rhombohedral Be₂HgZn₂Se₅ (space group R3m) by DFT-r2SCAN => electron effective mass 0.16 electron masses
tetragonal CClN (space group I4mm) by rVV10 => electron effective mass 0.89 electron masses
rock salt CsF by TASK => electron effective mass 0.60 electron masses
Ga5Al3As8 (space group Amm2) by DFT-PBEsol => electron effective mass 0.06 electron masses
rhombohedral MgScAlHfO₆ (space group R3), on the lattice of MgAlGaHfO6 by DFT-r2SCAN => electron effective mass 1.87 electron masses
rhombohedral KNaBeGeI₆ (space group R3) by DFT-PBEsol (remark: doubtful) => electron effective mass 0.89 electron masses
rhombohedral Cs₃K₂AuAs₂ (space group R-3m) by DFT-r2SCAN => electron effective mass 0.23 electron masses
tetragonal Sc₂S₂Te (space group I4/mmm) by DFT-PBEsol (remark: doubtful: the gap is so narrow that the bands may be inverted) => electron effective mass 0.24 electron masses
orthorhombic LaTaO₄ (space group Cmc2₁) by r2SCAN+rVV10 => electron effective mass 1.51 electron masses
M-Nb₂O₅ by DFT-PBEsol => electron effective mass 0.49 electron masses; vs measured: Nb2O5 (phase not stated): electron mass 3 m_e (density-of-states)
triclinic C₁₀H₁₀Br₂N₂ (space group P-1), at 2 GPa by HISS => electron effective mass 1.60 electron masses
rhombohedral Al₇PAs₄Sb₂ (space group R3m) by DFT-r2SCAN => electron effective mass 0.35 electron masses
orthorhombic Cs₂SrTe₂ (space group Ibam) by DFT-PBEsol => electron effective mass 0.29 electron masses
trigonal BaFeSbO₆ (space group P312) by DFT-PBEsol => electron effective mass 1.01 electron masses
tetragonal ordered In₀.₅Al₀.₅P (space group P-4m2) by r2SCAN+D3(BJ) => electron effective mass 0.35 electron masses
rock-salt RbF (space group Fm-3m), +2% uniaxial strain along [001], other dimensions held by DFT-r2SCAN => electron effective mass 0.47 electron masses
monoclinic Rb₂Al₂BiAsH₂ (space group Pm) by DFT-r2SCAN => electron effective mass 0.15 electron masses
α-As₂Te₃ by r2SCAN+D3(BJ) => electron effective mass 0.14 electron masses; vs measured: electron mass 0.36 m_e (300 K)
NaTaO3 (space group Pm-3m), on the lattice of NaUO3 by PBEsol+U (remark: doubtful) => electron effective mass 0.46 electron masses
hexagonal BP (space group P6₃/mmc), +1.5% biaxial strain in the (0001) plane by DFT-HSE06 => electron effective mass 0.45 electron masses; vs measured: unstrained BP (zincblende, F-43m): electron mass 0.67 m_e (300 K)
YbFCl (space group P4/nmm) by TASK => electron effective mass 0.50 electron masses
orthorhombic Ba₆HfSn₃O₁₄ (space group Amm2) by DFT-PBEsol => electron effective mass 0.45 electron masses
B1 ZnO, -1% uniaxial strain along [111] by DFT-HSE06 => electron effective mass 0.23 electron masses; vs measured: unstrained ZnO (P63mc): electron mass 0.27 m_e (mean value)
monoclinic SnHfO₄ (space group Cc) by DFT (LDA) => electron effective mass 0.96 electron masses